Simulation summary

compound	space group	system	theory	remark	result
VCr7	I4/mmm	(100) surface, 10.0 Å film	DFT-r2SCAN	-	D(E) averaged from about 0.2 eV below to about 0.2 eV above E<sub>F</sub> 0.797 states/eV per atom
Au<sub>2</sub>GaTe<sub>3</sub> (010)	Cc	film thickness 6.6 Å	DFT-r2SCAN	-	D(E) averaged from about 0.2 eV below to about 0.2 eV above E<sub>F</sub> 0.466 states/eV per atom
SrIrNiZn	-	(11-20)-oriented film, around 8 angstroms thick, outermost iridium swapped out for cobalt	DFT-PBEsol	-	D(E) averaged from about 0.2 eV below to about 0.2 eV above E<sub>F</sub> 0.978 states/eV per atom; spin polarisation of the electronic states near the Fermi level -31.87 %; max. atomic spin moment m<sub>s</sub> 1.472 Bohr magnetons
Rh<sub>8</sub>Pt	I4/mmm	-	TM	-	D(E) averaged from about 0.2 eV below to about 0.2 eV above E<sub>F</sub> 1.398 states/eV per atom
Pt<sub>3</sub>Cu (110)	P4/mmm	film thickness 3.9 Å	DFT-PBEsol	doubtful	D(E) averaged from about 0.2 eV below to about 0.2 eV above E<sub>F</sub> 1.759 states/eV per atom
BaMgCu<sub>2</sub> (11-20)	R-3m	film thickness 9.0 Å	DFT-PBEsol	-	D(E) averaged from about 0.2 eV below to about 0.2 eV above E<sub>F</sub> 0.596 states/eV per atom
ScTi<sub>3</sub> (001)	Cmcm	film thickness 9.3 Å	DFT-PBEsol	-	D(E) averaged from about 0.2 eV below to about 0.2 eV above E<sub>F</sub> 1.487 states/eV per atom
Cu<sub>3</sub>Al<sub>5</sub> (100)	C2/m	film thickness 4.6 Å	AM05	doubtful	D(E) averaged from about 0.2 eV below to about 0.2 eV above E<sub>F</sub> 0.325 states/eV per atom
TiMo<sub>2</sub> (110)	I4/mmm	film thickness 8.8 Å	r2SCAN+SOC	-	D(E) averaged from about 0.2 eV below to about 0.2 eV above E<sub>F</sub> 0.870 states/eV per atom
Ba<sub>2</sub>SrMg	P4/mmm	-	MS0	-	D(E) averaged from about 0.2 eV below to about 0.2 eV above E<sub>F</sub> 1.189 states/eV per atom; avg. Fermi velocity v<sub>F</sub> 2.665 10⁵ m/s
Ru<sub>2</sub>Rh	P-3m1	-	DFT-r2SCAN	-	D(E) averaged from about 0.2 eV below to about 0.2 eV above E<sub>F</sub> 0.967 states/eV per atom
Ir<sub>5</sub>Rh (110)	Amm2	film thickness 4.6 Å	BLYP	doubtful	D(E) averaged from about 0.2 eV below to about 0.2 eV above E<sub>F</sub> 1.588 states/eV per atom